amorphous SiO$_2$ after drying, with 1.4 free OH/nm² and exposed, strained Si centers, surface Si atom (bonded to 4 O, and to N of the adsorbate; 1.4 Å below the adsorbate-free surface's top heavy atom) beside intact adsorbed SiH3(NiPr2), 0.69 nm⁻² coverage / HSE06 ΔSCF on r2SCAN+rVV10 geometries (remark: its lab check passed, but had no case like this; one small patch, and a learned potential made the glass; the surface is metastable, as it has a lower form; at best metastable, as a reacted form is lower) / core-level Si 2p3/2 binding energy (from the vacuum level of the adsorbate-free surface, calibrated to one measured line): 109.14 eV / core-level Si 2p3/2 binding-energy shift (relative to the substrate's own line): 0.28 eV
Si(100)-(2×1), with one H on each dimer atom, surface Si atom (bonded to 3 Si, and to Al of the adsorbate; level with the adsorbate-free surface's top heavy atom) beside the adsorbed product of the step Si-H* + AlMe2(OiPr) → Si-AlMe(OiPr)* + CH4, coverage 0.85 per nm² / HSE06 ΔSCF on r2SCAN+rVV10 geometries (remark: its lab check passed, but had no case like this; the product may have lower forms) / core-level Si 2p3/2 binding energy (from the vacuum level of the adsorbate-free surface, calibrated to one measured line): 103.77 eV / core-level Si 2p3/2 binding-energy shift (relative to the substrate's own line): -0.14 eV
gaseous dimethylsilane (SiH2Me2), Si atom (bonded to 2 H and 2 C), one molecule in free space / PBEsol ΔSCF on r2SCAN+rVV10 geometries / core-level Si 2p3/2 binding energy (from the vacuum level, calibrated to one measured line): 106.29 eV / core-level Si 2p3/2 binding-energy shift (relative to Si bonded to 4 H in gaseous SiH4): -0.81 eV
bare NiSi (010) substrate (Pnma axes, b < a, c), surface Si atom (bonded to 4 Ni and Si, and to Cl of the adsorbate; level with the adsorbate-free surface's top heavy atom) beside intact adsorbed BCl3, 0.89 nm⁻² coverage / PBEsol ΔSCF on r2SCAN+rVV10 geometries (remark: its lab check passed, but had no case like this; the thin slab distorts; the surface is metastable, as it has a lower form; at best metastable, as a reacted form is lower) / core-level Si 2p3/2 binding energy (from the Fermi level, calibrated to one measured line): 100.05 eV / core-level Si 2p3/2 binding-energy shift (relative to the substrate's own line): 0.28 eV
clean α-Al$_2$O$_3$(0001), Si atom (bonded to 3 H and N; one of 2 alike) of intact adsorbed trisilylamine, 0.73 nm⁻² coverage / HSE06 ΔSCF on r2SCAN+rVV10 geometries (remark: its lab check passed, but had no case like this; at best metastable, as a reacted form is lower) / core-level Si 2p3/2 binding energy (from the vacuum level of the adsorbate-free surface, calibrated to one measured line): 106.34 eV
bare (0001) β-Si$_3$N$_4$, Si atom (in Cl3Si; bonded to 3 Cl, and to N of the surface) of reacted SiCl4 (split into Cl3Si (on N and Si) and Cl (on Si)), 0.67 nm⁻² coverage / r2SCAN ΔSCF on r2SCAN+rVV10 geometries (remark: its lab check passed, but had no case like this; the surface is metastable, as it has a lower form; other products may be lower) / core-level Si 2p3/2 binding energy (from the vacuum level of the adsorbate-free surface, calibrated to one measured line): 109.27 eV / core-level Si 2p3/2 binding-energy shift (relative to the substrate's own line): 2.46 eV / initial-state part of the Si 2p3/2 shift (relative to the substrate's own line): 2.42 eV / final-state (screening) part of the Si 2p3/2 shift (relative to the substrate's own line): 0.04 eV
HfO$_2$($\bar{1}$11) (monoclinic, hydroxylated, 2.3 terminal OH nm⁻² + 2.3 bridging OH nm⁻²), Si atom (bonded to 3 C and Cl) of intact adsorbed SiMe3Cl, 0.76 nm⁻² coverage / r2SCAN ΔSCF on r2SCAN+rVV10 geometries (remark: its lab check passed, but had no case like this; at best metastable, as a reacted form is lower) / core-level Si 2p3/2 binding energy (from the vacuum level of the adsorbate-free surface, calibrated to one measured line): 106.77 eV
adsorbate-free CoSi$_2$(111) cut to expose an intact Si-Co-Si sandwich layer, surface Si atom (bonded to 3 Co, and to N of the adsorbate; 0.2 Å above the adsorbate-free surface's top heavy atom) beside intact adsorbed NH, 0.91 nm⁻² coverage / PBEsol ΔSCF on r2SCAN+rVV10 geometries (remark: its lab check passed, but had no case like this; a bond of the surface opens) / core-level Si 2p3/2 binding energy (from the Fermi level, calibrated to one measured line): 99.69 eV / core-level Si 2p3/2 binding-energy shift (relative to the substrate's own line): 0.11 eV
bare RuAl(110), Si atom (bonded to 3 Cl and Si; one of 2 alike) of intact adsorbed Si2Cl6, coverage 1.00 per nm² / r2SCAN ΔSCF on r2SCAN+rVV10 geometries (remark: its lab check passed, but had no case like this; at best metastable, as a reacted form is lower) / core-level Si 2p3/2 binding energy (from the Fermi level, calibrated to one measured line): 102.75 eV
AlN(0001) with its top Al layer fully capped by NH$_2$ and NH$_3$ in a 3:1 ratio, Si atom (in Cl5Si2; bonded to 2 Cl and Si, and to N of the surface) of reacted Si2Cl6 (split into Cl5H2NSi2 (with NH2 from the slab, with no bond to the surface) and Cl (on Al)), 1.00 nm⁻² coverage / r2SCAN ΔSCF on r2SCAN+rVV10 geometries (remark: its lab check passed, but had no case like this; the slab has an unscreened polarization field; the slab's own field lowers the top's lines by roughly 0.55 eV against the substrate's; other products may be lower) / core-level Si 2p3/2 binding energy (from the vacuum level of the adsorbate-free surface, calibrated to one measured line): 106.76 eV
clean Ru(0001), Si atom (in BrSi; bonded to Br, and to 3 Ru of the surface) of reacted SiBr4 (split into BrSi (on Ru) and 3 × Br (on Ru)), 0.99 nm⁻² coverage / r2SCAN ΔSCF on r2SCAN+rVV10 geometries (remark: its lab check passed, but had no case like this; other products may be lower) / core-level Si 2p3/2 binding energy (from the Fermi level, calibrated to one measured line): 99.25 eV
clean C54-TiSi$_2$(001), surface Si atom (bonded to H, 2 Si and 4 Ti; level with the adsorbate-free surface's top heavy atom) beside reacted GeH4 (split into GeH3 (on Si and Ti) and H (on Si and Ti)), 0.64 nm⁻² coverage / PBEsol ΔSCF on r2SCAN+rVV10 geometries (remark: its lab check passed, but had no case like this; the thin slab distorts; the surface is metastable, as it has a lower form; other products may be lower) / core-level Si 2p3/2 binding energy (from the Fermi level, calibrated to one measured line): 99.63 eV / core-level Si 2p3/2 binding-energy shift (relative to the substrate's own line): 0.48 eV
4H-SiC(0001), with one H on each top Si atom, surface Si atom (bonded to 3 C, and to O and Ru of the adsorbate; 0.1 Å above the adsorbate-free surface's top heavy atom; one of 2 alike) beside reacted RuO4 (split into ORu (on C and Si) and 3 × OH (with H from the slab, on Si)), coverage 1.02 per nm² / PBEsol ΔSCF on r2SCAN+rVV10 geometries (remark: its lab check passed, but had no case like this; other products may be lower) / core-level Si 2p3/2 binding energy (from the vacuum level of the adsorbate-free surface, calibrated to one measured line): 105.86 eV / core-level Si 2p3/2 binding-energy shift (relative to the substrate's own line): 0.28 eV
dimer-reconstructed Si$_{0.5}$Ge$_{0.5}$(100) bearing OH on Si and H on Ge in all dimers, in an alternating left-right pattern along the row, surface Si atom (bonded to 2 Ge, and to 2 O of the adsorbate; 4.3 Å below the adsorbate-free surface's top heavy atom) beside reacted O3 (split into 3 × O (on Si)), 0.82 nm⁻² coverage / PBEsol ΔSCF on r2SCAN+rVV10 geometries (remark: one random arrangement of the alloy; other products may be lower) / core-level Si 2p3/2 binding energy (from the vacuum level of the adsorbate-free surface, calibrated to one measured line): 104.96 eV / core-level Si 2p3/2 binding-energy shift (relative to the substrate's own line): 1.20 eV
bare amorphous InGaZnO4, Si atom (in SiH3; bonded to 3 H, and to O of the surface) of reacted SiH4 (split into SiH3 (on O) and H (on Ga)), coverage 0.86 per nm² / PBEsol ΔSCF on r2SCAN+rVV10 geometries (remark: its lab check passed, but had no case like this; one small patch, and a learned potential made the glass; other products may be lower) / core-level Si 2p3/2 binding energy (from the vacuum level of the adsorbate-free surface, calibrated to one measured line): 106.20 eV
bare Mo(110), Si atom (in ClH2Si; bonded to 2 H and Cl, and to 3 Mo of the surface) of the adsorbed product of the step SiH2Cl2 → SiH2Cl* + Cl*, coverage 0.89 per nm² / RPBE ΔSCF on r2SCAN+rVV10 geometries (remark: its lab check passed, but had no case like this; the product may have lower forms) / core-level Si 2p3/2 binding energy (from the Fermi level, calibrated to one measured line): 100.36 eV
gaseous fluorotrimethylsilane (SiMe3F), Si atom (bonded to F and 3 C), one molecule in free space / PBEsol ΔSCF on r2SCAN+rVV10 geometries / core-level Si 2p3/2 binding energy (from the vacuum level, calibrated to one measured line): 107.02 eV / core-level Si 2p3/2 binding-energy shift (relative to Si bonded to 4 H in gaseous SiH4): -0.08 eV
clean Cu(111), Si atom (in Cl3Si; bonded to 3 Cl, and to Cu of the surface) of reacted SiCl4 (split into Cl3Si (on Cu) and Cl (on Cu)), 1.14 nm⁻² coverage / PBEsol ΔSCF on r2SCAN+rVV10 geometries (remark: its lab check passed, but had no case like this; other products may be lower) / core-level Si 2p3/2 binding energy (from the Fermi level, calibrated to one measured line): 101.41 eV
hydroxylated monoclinic ZrO2(-111), with 4.5 bridging OH per nm², Si atom (in Cl3Si; bonded to 3 Cl, and to O of the surface) of the adsorbed product of the step O-H* + SiCl4 → O-SiCl3* + HCl, coverage 0.75 per nm² / PBEsol ΔSCF on r2SCAN+rVV10 geometries (remark: its lab check passed, but had no case like this; the product may have lower forms) / core-level Si 2p3/2 binding energy (from the vacuum level of the adsorbate-free surface, calibrated to one measured line): 107.78 eV
bare Ir(111), Si atom (in C4H13NSi2; bonded to N and 2 C, and to Ir of the surface; one of 2 alike) of reacted SiMe3(NHSiMe3) (split into C4H13NSi2 (on Ir) and 2 × CH3 (on Ir)), coverage 0.98 per nm² / RPBE ΔSCF on r2SCAN+rVV10 geometries (remark: its lab check passed, but had no case like this; other products may be lower) / core-level Si 2p3/2 binding energy (from the Fermi level, calibrated to one measured line): 100.30 eV